Relaxed structures from a DFT study of AlH2 adsorbed on Al-terminated NiAl(100)

They can include metastable forms and reference structures, such as a clean host or a free molecule. Learned potentials proposed many of the starting structures, and made any amorphous part.

A slab (Al49H2Ni36), relaxed in rev-vdW-DF2 with the first 48 atoms held:
87
Lattice="10.3862 0 0 -3.9947 9.5872 0 0 0 25" pbc="T T F"
Al 1.997 0.4 6
Al 5.992 1.198 6
Al -0.399 1.997 6
Al 3.595 2.796 6
Al 7.59 3.595 6
Al 1.198 4.394 6
Al 5.193 5.193 6
Al -1.198 5.992 6
Al 2.796 6.791 6
Al 6.791 7.59 6
Al 0.399 8.389 6
Al 4.394 9.188 6
Ni 0 0 7.44
Ni 3.995 0.799 7.44
Ni 7.989 1.598 7.44
Ni 1.598 2.397 7.44
Ni 5.593 3.196 7.44
Ni -0.799 3.995 7.44
Ni 3.196 4.794 7.44
Ni 7.19 5.593 7.44
Ni 0.799 6.392 7.44
Ni 4.794 7.19 7.44
Ni -1.598 7.989 7.44
Ni 2.397 8.788 7.44
Al 1.997 0.4 8.881
Al 5.992 1.198 8.881
Al -0.399 1.997 8.881
Al 3.595 2.796 8.881
Al 7.59 3.595 8.881
Al 1.198 4.394 8.881
Al 5.193 5.193 8.881
Al -1.198 5.992 8.881
Al 2.796 6.791 8.881
Al 6.791 7.59 8.881
Al 0.399 8.389 8.881
Al 4.394 9.188 8.881
Ni 0 0 10.321
Ni 3.995 0.799 10.321
Ni 7.989 1.598 10.321
Ni 1.598 2.397 10.321
Ni 5.593 3.196 10.321
Ni -0.799 3.995 10.321
Ni 3.196 4.794 10.321
Ni 7.19 5.593 10.321
Ni 0.799 6.392 10.321
Ni 4.794 7.19 10.321
Ni -1.598 7.989 10.321
Ni 2.397 8.788 10.321
Al 3.604 2.801 11.744
Al 1.199 4.404 11.744
Al 1.992 0.393 11.76
Al 6.001 1.185 11.764
Al -0.403 1.99 11.76
Al 7.593 3.6 11.771
Al 5.194 5.204 11.785
Al -1.215 5.995 11.764
Al 2.805 6.796 11.785
Al 6.782 7.59 11.784
Al 0.403 8.394 11.771
Al 4.398 9.179 11.784
Ni 3.976 0.822 13.208
Ni 1.612 2.417 13.165
Ni 5.606 3.16 13.208
Ni -0.77 3.986 13.208
Ni 3.19 4.786 13.202
Ni 0.76 6.39 13.209
Ni 0.003 0.004 13.262
Ni 7.99 1.615 13.282
Ni 7.174 5.6 13.273
Ni -1.582 7.997 13.282
Ni 2.41 8.776 13.273
Ni 4.795 7.193 13.376
Al 1.999 0.453 14.599
Al 5.959 1.197 14.607
Al -0.35 2.02 14.599
Al 3.577 2.804 14.604
Al 7.61 3.607 14.617
Al 1.213 4.38 14.604
Al -1.187 5.961 14.607
Al 6.854 7.609 14.641
Al 0.403 8.412 14.617
Al 4.388 9.253 14.641
Al 5.177 5.075 14.652
Al 2.693 6.731 14.652
Al 4.73 7.096 16.323
H 6.476 7.534 16.333
H 4.464 8.876 16.332

A slab (Al49H2Ni36), relaxed in rev-vdW-DF2 with the first 48 atoms held:
87
Lattice="10.3862 0 0 -3.9947 9.5872 0 0 0 25" pbc="T T F"
Al 1.997 0.4 6
Al 5.992 1.198 6
Al -0.399 1.997 6
Al 3.595 2.796 6
Al 7.59 3.595 6
Al 1.198 4.394 6
Al 5.193 5.193 6
Al -1.198 5.992 6
Al 2.796 6.791 6
Al 6.791 7.59 6
Al 0.399 8.389 6
Al 4.394 9.188 6
Ni 0 0 7.44
Ni 3.995 0.799 7.44
Ni 7.989 1.598 7.44
Ni 1.598 2.397 7.44
Ni 5.593 3.196 7.44
Ni -0.799 3.995 7.44
Ni 3.196 4.794 7.44
Ni 7.19 5.593 7.44
Ni 0.799 6.392 7.44
Ni 4.794 7.19 7.44
Ni -1.598 7.989 7.44
Ni 2.397 8.788 7.44
Al 1.997 0.4 8.881
Al 5.992 1.198 8.881
Al -0.399 1.997 8.881
Al 3.595 2.796 8.881
Al 7.59 3.595 8.881
Al 1.198 4.394 8.881
Al 5.193 5.193 8.881
Al -1.198 5.992 8.881
Al 2.796 6.791 8.881
Al 6.791 7.59 8.881
Al 0.399 8.389 8.881
Al 4.394 9.188 8.881
Ni 0 0 10.321
Ni 3.995 0.799 10.321
Ni 7.989 1.598 10.321
Ni 1.598 2.397 10.321
Ni 5.593 3.196 10.321
Ni -0.799 3.995 10.321
Ni 3.196 4.794 10.321
Ni 7.19 5.593 10.321
Ni 0.799 6.392 10.321
Ni 4.794 7.19 10.321
Ni -1.598 7.989 10.321
Ni 2.397 8.788 10.321
Al 6.027 1.197 11.746
Al 1.988 0.405 11.762
Al -0.416 1.996 11.785
Al 3.582 2.82 11.771
Al 7.581 3.582 11.763
Al 1.188 4.412 11.782
Al 5.178 5.181 11.769
Al -1.192 5.998 11.756
Al 2.801 6.779 11.793
Al 6.789 7.603 11.763
Al 0.413 8.369 11.769
Al 4.41 9.181 11.793
Ni 4.038 0.81 13.091
Ni 1.599 2.39 13.197
Ni 5.564 3.157 13.229
Ni -0.855 4.03 13.218
Ni 7.183 5.594 13.185
Ni -1.586 8.015 13.176
Ni 2.379 8.802 13.244
Ni 0.035 0.019 13.325
Ni 7.987 1.58 13.326
Ni 3.166 4.775 13.333
Ni 0.793 6.412 13.321
Ni 4.848 7.141 13.251
Al 2.075 0.415 14.648
Al 5.971 1.189 14.624
Al -0.385 2.043 14.629
Al 7.556 3.62 14.598
Al 1.141 4.37 14.619
Al 5.213 5.143 14.615
Al -1.239 6.022 14.605
Al 2.819 6.824 14.624
Al 6.844 7.577 14.612
Al 4.405 9.136 14.615
Al 3.549 2.759 14.697
Al 0.348 8.41 14.693
H 5.677 1.156 16.291
Al 3.939 0.783 16.566
H 3.942 0.782 18.162

A slab (Al49H2Ni36), relaxed in rev-vdW-DF2 with the first 48 atoms held:
87
Lattice="10.3862 0 0 -3.9947 9.5872 0 0 0 25" pbc="T T F"
Al 1.997 0.4 6
Al 5.992 1.198 6
Al -0.399 1.997 6
Al 3.595 2.796 6
Al 7.59 3.595 6
Al 1.198 4.394 6
Al 5.193 5.193 6
Al -1.198 5.992 6
Al 2.796 6.791 6
Al 6.791 7.59 6
Al 0.399 8.389 6
Al 4.394 9.188 6
Ni 0 0 7.44
Ni 3.995 0.799 7.44
Ni 7.989 1.598 7.44
Ni 1.598 2.397 7.44
Ni 5.593 3.196 7.44
Ni -0.799 3.995 7.44
Ni 3.196 4.794 7.44
Ni 7.19 5.593 7.44
Ni 0.799 6.392 7.44
Ni 4.794 7.19 7.44
Ni -1.598 7.989 7.44
Ni 2.397 8.788 7.44
Al 1.997 0.4 8.881
Al 5.992 1.198 8.881
Al -0.399 1.997 8.881
Al 3.595 2.796 8.881
Al 7.59 3.595 8.881
Al 1.198 4.394 8.881
Al 5.193 5.193 8.881
Al -1.198 5.992 8.881
Al 2.796 6.791 8.881
Al 6.791 7.59 8.881
Al 0.399 8.389 8.881
Al 4.394 9.188 8.881
Ni 0 0 10.321
Ni 3.995 0.799 10.321
Ni 7.989 1.598 10.321
Ni 1.598 2.397 10.321
Ni 5.593 3.196 10.321
Ni -0.799 3.995 10.321
Ni 3.196 4.794 10.321
Ni 7.19 5.593 10.321
Ni 0.799 6.392 10.321
Ni 4.794 7.19 10.321
Ni -1.598 7.989 10.321
Ni 2.397 8.788 10.321
Al 7.589 3.586 11.744
Al 5.184 5.189 11.744
Al 2.007 0.4 11.784
Al 5.983 1.193 11.785
Al -0.383 1.995 11.764
Al 3.594 2.785 11.785
Al 1.195 4.389 11.771
Al -1.195 6 11.759
Al 2.788 6.804 11.764
Al 6.796 7.597 11.759
Al 0.396 8.397 11.783
Al 4.391 9.183 11.771
Ni 8.028 1.6 13.207
Ni 5.598 3.202 13.202
Ni -0.828 4.005 13.209
Ni 3.182 4.827 13.209
Ni 7.176 5.573 13.164
Ni 4.812 7.167 13.21
Ni 1.615 2.391 13.271
Ni 0.797 6.374 13.281
Ni -1.6 7.987 13.262
Ni 2.384 8.799 13.274
Ni 6.376 9.581 13.28
Ni 3.993 0.796 13.376
Al 1.934 0.382 14.641
Al -0.411 2.029 14.606
Al 7.575 3.609 14.603
Al 1.177 4.382 14.618
Al 5.211 5.185 14.603
Al -1.249 5.971 14.6
Al 2.828 6.79 14.607
Al 6.79 7.537 14.599
Al 0.407 8.323 14.641
Al 4.392 9.165 14.616
Al 6.096 1.257 14.652
Al 3.611 2.914 14.653
H 2.312 0.452 16.331
Al 4.056 0.892 16.324
H 0.328 8.7 16.332
